crystal, case, method, remark, magnetic moment of the Mo solute [μB]
Mo replacing Ni at a (101) twin boundary in NiSi (MnP-type), areal solute density 1.98 atoms/nm², r2SCAN, a lower structure may exist; the solute changed the boundary's structure; the functionals differ on the solute's moment, 0.47